amorphous mixed oxide of indium, gallium and zinc in the atomic proportions 4:2:3, quenched sample no. 5, free of defects by r²SCAN ΔSCF (remark: such values missed their lab check; a learned potential made the glass) → change in the mean binding-energy difference O 1s less In 3d (relative to crystalline In2O3) 0.11 eV, change in the mean binding-energy difference O 1s less Ga 2p (relative to crystalline β-Ga2O3) -0.31 eV, change in the mean binding-energy difference O 1s less Zn 2p (relative to crystalline ZnO) -0.39 eV
amorphous InGaZnO₄ (a-InGaZnO₄), without defects by LAK ΔSCF on r²SCAN geometries (remark: such values missed their lab check; a learned potential made the glass) → change in the mean binding-energy difference O 1s less In 3d (relative to crystalline In2O3, highest of 8 quenched samples) 0.26 eV, scatter (1σ) of the change in the mean binding-energy difference O 1s less In 3d (over 8 quenched samples) 0.08 eV, change in the mean binding-energy difference O 1s less Zn 2p (relative to crystalline ZnO, mean over 8 quenched samples) -0.33 eV, change in the mean binding-energy difference O 1s less Zn 2p (relative to crystalline ZnO, lowest of 8 quenched samples) -0.51 eV, change in the mean binding-energy difference O 1s less Zn 2p (relative to crystalline ZnO, highest of 8 quenched samples) -0.23 eV, scatter (1σ) of the change in the mean binding-energy difference O 1s less Zn 2p (over 8 quenched samples) 0.1 eV